Computed values

Calculations on Sb substituting for Bi in BiBO3 (P21/c) (1 in 8) with r²SCAN+D3(BJ)-ATM yield a computed widest DOS gap near the Fermi level EF of 3.632 eV and a computed energy of the lowest unoccupied state relative to the highest occupied state of 3.632 eV.
Calculations on RbScTe2 (R3m, #160) with GGA-PBEsol yield a computed widest DOS gap near the Fermi level EF of 0.773 eV and a computed energy of the lowest unoccupied state relative to the highest occupied state of 0.773 eV.
With HISS, we obtain for Cd3Ga2HfO8 (P1) a computed widest DOS gap near the Fermi level EF of 3.621 eV and a computed energy of the lowest unoccupied state relative to the highest occupied state of 3.621 eV.
With HSE, we obtain for LiTl2SbCl6 (C2/m, #12) a computed widest DOS gap near the Fermi level EF of 3.796 eV and a computed energy of the lowest unoccupied state relative to the highest occupied state of 3.796 eV.
Calculations on neutral V_Mg in MgCdZn2O4 (I-4, #82) (32-atom cell) with HSE yield a computed widest DOS gap near the Fermi level EF of 1.587 eV, a computed energy of the lowest unoccupied state relative to the highest occupied state of 1.587 eV, a net spin magnetic moment per cell of 2 Bohr magnetons and a max. atomic spin moment ms of 0.472 Bohr magnetons.
Calculations on neutral V_Na (site 1 of 2) in Na2AgSbCl6 (R3, #146) (40-atom cell) with mBEEF yield a computed widest DOS gap near the Fermi level EF of 2.538 eV and a computed energy of the lowest unoccupied state relative to the highest occupied state of 0.000 eV.
With HSE06+D3(BJ), we obtain for Cl_I (1-fold site) in TeI4 (P-1, #2) (1 in 24) a computed widest DOS gap near the Fermi level EF of 2.153 eV and a computed energy of the lowest unoccupied state relative to the highest occupied state of 2.153 eV.
Calculations on neutral Ga_Ag in AgGaBr2I2 (P1, #1) (30-atom cell) with GGA-PBEsol yield a computed widest DOS gap near the Fermi level EF of 2.276 eV and a computed energy of the lowest unoccupied state relative to the highest occupied state of 2.276 eV.